r2SCAN+rVV10 run on Bi2AuO2I3 [Cmme] finished: average volume per atom = 26.1 A^3/atom
PBE run on tetragonal Heusler Rh₂FeSb finished: average volume per atom = 15.1 A^3/atom